Computed values

rhombohedral Mg₄Ni₅Sb₄ [R3m]
functional: r2SCAN+rVV10
Wulff shape elongation: 1
flatness of the equilibrium crystal habit: 1.05
relative area of the most exposed facet family in the Wulff construction: 33 %
surface energy weighted by Wulff facet area fractions: 1.234 J/m2
formation energy of a 5 nm nanoparticle: -0.208 eV atom⁻¹
sphericity of the Wulff shape: 0.95

monoclinic Lu₇Y₈VO₁₆(O₂)₈ [Cm], (120) slab
functional: r2SCAN meta-GGA
specific surface energy: 0.99 J/m2

monoclinic HgCd₂S₃ [Cc], substitutional Tl on the Cd site
functional: the study of a defect (r2SCAN+rVV10, against HSE06's band edges)
defect formation energy for a midgap Fermi level, minimized over the allowed atomic chemical potentials: -0.10 eV

beta-CsBiS₂ [P2₁/c]
functional: r2SCAN+rVV10
magnetic moment per atom: 0.00 μB/atom

monoclinic dipotassium disilicate [C2/c]
functional: HSE06 hybrid DFT
computed band gap: 5.90 eV

PdSnSe3 [C2/m], neutral Pd vacancy, Pd-rich
functional: r2SCAN+rVV10
defect formation energy: 2.25 eV

rhombohedral Fe₃Co₃Si₂ [R3m]
functional: r2SCAN meta-GGA
shear modulus G: 126 GPa
elastic modulus: 322 GPa

LiNbO3-type lithium metatantalate
functional: r2SCAN+rVV10
shear modulus G: 95 GPa
elastic modulus: 233 GPa
expt.: shear modulus = 92.02 GPa (trigonal, 298 K, Hill average of single-crystal elastic constants), Young's modulus = 200 GPa (approximate value)

NdLu2Ni9 [R-3m]
functional: r2SCAN meta-GGA
shear modulus G: 64 GPa
elastic modulus: 169 GPa

W2Si [Fddd]
functional: r2SCAN, from the Fermi surface
⟨ω_p⟩: 3.32 eV

hexagonal Nb₃Te₄ [P6₃/m]
functional: r2SCAN meta-GGA
shear modulus G: 39 GPa
elastic modulus: 97 GPa

tetragonal Ti₄NiSb₂ [I4/mcm]
functional: r2SCAN meta-GGA
enthalpy of formation: -0.52 eV atom⁻¹

orthorhombic Ce₃Pd₄Si₄ [Immm]
functional: r2SCAN meta-GGA
atomic volume: 19.8 Å3/atom

monoclinic BiSc₆Te₃ [P2₁/m]
functional: r2SCAN meta-GGA
largest site-resolved magnetic moment: 0.67 Bohr magnetons
saturation magnetisation μ_0M_s: 0.00 T
magnitude of the spin polarization at the Fermi level: 0.00 %
energy by which FM order is favored over the best competing order: -6 meV per magnetic atom

tetragonal W₁₆O [P-4m2], no spin
functional: r2SCAN meta-GGA
enthalpy of formation: 0.04 eV atom⁻¹

Ca2Rh12Sn7 [P-6]
functional: r2SCAN meta-GGA
mass per unit volume: 9.33 g/cm^3
E_hull (compound itself excluded from the hull): 36 meV atom⁻¹
atomisation energy per atom: 4.86 eV atom⁻¹
DOS at E_F: 0.58 per eV per atom

tetragonal FeCo₄ [I4/m], (121) slab
functional: r2SCAN meta-GGA
work function φ: 4.87 eV

orthorhombic PbGa₂O₅ [Cmcm]
functional: r2SCAN meta-GGA
shear modulus G: 52 GPa
elastic modulus: 139 GPa

orthorhombic Y₃ThSb₄ [Cmmm]
functional: r2SCAN+rVV10
magnetic moment per atom: 0.00 μB/atom

rhombohedral Pt₃In₄ [R-3m]
functional: r2SCAN meta-GGA
atomic volume: 21.1 Å3/atom

orthorhombic Nd₂CuSn₆ [Cmmm], (111) slab
functional: r2SCAN meta-GGA
specific surface energy: 0.83 J/m2

monoclinic Ra₁₉In₉N₉ [C2/m]
functional: HSE06 hybrid DFT
computed band gap: 0.00 eV

trigonal Sc₂Pd₃Sn [P-3m1]
functional: r2SCAN meta-GGA
atomic volume: 17.7 Å3/atom

tetragonal Mg₃₀CdZnO₃₂ [P4/mmm]
functional: HSE06 hybrid DFT
computed band-gap energy (incl. SOC): 5.73 eV